Formula  Symmetry  System  Method  Remark  Computed band gap [eV]
(010) Fe$_2$Pt$_2$PdNi surface  Cm  7.6 Å thin film  HSE12  -  0.0
Ni3AgAl4  P4/mmm  (110) surface, 10.2 Å film  r²SCAN+rVV10  -  0.0
PtCu2  I41/amd  (001) surface, 16.7 Å film  DFT (r2SCAN)  -  0.0
Sb$_2$Si$_2$O$_7$  C2/m  -  BEEF-vdW  -  2.1
NbAu4Ag  P4/mmm  (110) surface, 4.1 Å film  DFT-PBEsol  -  0.0
(100) Rb$_2$K$_2$OBr$_2$ surface  I4/mmm  10.3 Å thin film  HISS  -  2.6
(110) YbIr surface  Pm-3m  13.9 Å thin film  N12  4f levels left out  0.0
Mg$_2$Zn$_2$Se$_3$Te  Cm  -  HISS  -  2.8
Y2IrGa3  P63/mmc  -  r²SCAN+SOC  -  0.0
ZrTi$_6$Sn$_2$Si$_2$  R3m  -  hybrid DFT (HSE06)  -  0.0
ScAgZn$_2$  F-43m  -  hybrid DFT (HSE06)  -  0.0
(100) TiIrAu surface  C2/m  4.4 Å thin film  DFT-PBEsol  -  0.0
(100) BaNiSnGe$_2$ surface  I4mm  6.9 Å thin film  DFT-PBEsol  -  0.0
Pb5SnSeS5  Pm  -  DFT (r2SCAN)  -  0.3
Cs$_2$MoOF$_5$  -  (100) film, film thickness ~10 Å, {110}-oriented with respect to the parent cubic axes, Cl in place of the outermost F  hybrid DFT (HSE06)  -  2.9
(110) inverse Heusler Mn$_2$FeAl surface  F-43m  6.0 Å thin film  DFT-PBEsol  doubtful  0.0